K3Sr2USe6 (C2/m) by r2SCAN+rVV10 => formation energy -1.82 eV per atom
monoclinic MgZr6Zn2 (C2/m) by r²SCAN => formation energy -0.06 eV per atom
monoclinic Tl3TbY2Te6 (C2/m) by r2SCAN+rVV10 => formation energy -1.24 eV per atom
monoclinic Pr2Co6Al19 (C2/m) by r²SCAN => formation energy -0.45 eV per atom
rhombohedral Li3Tm3ZrS8 (R-3m) by r²SCAN => formation energy -2.07 eV per atom
CsKPdS2 (Imm2) by r2SCAN+rVV10 => formation energy -1.06 eV per atom
monoclinic Pa2Fe2Ge2C (C2/m) by r²SCAN => formation energy -0.39 eV per atom
orthorhombic CaLaNi (Cmcm) by r²SCAN => formation energy -0.17 eV per atom
orthorhombic Sr5Al2Bi6 (Pbam) by r2SCAN+rVV10 => formation energy -0.82 eV per atom
Y2MgPdO6 (P21/c) by r²SCAN => formation energy -2.73 eV per atom
monoclinic AgCuS4 (P2/c) by r²SCAN => formation energy -0.08 eV per atom
rhombohedral Cu2SnCl6 (R-3) by r2SCAN+rVV10 => formation energy -0.96 eV per atom
monoclinic Ac2CuMnO6 (C2/m) by r2SCAN+U => formation energy -2.72 eV per atom
monoclinic TlGeBr2Cl (Cm) by r2SCAN+rVV10 => formation energy -0.82 eV per atom
tetragonal Sr2MgAu2 (P4/mbm) by r²SCAN => formation energy -0.66 eV per atom
monoclinic VCrP4 (Cm) by r²SCAN => formation energy -0.49 eV per atom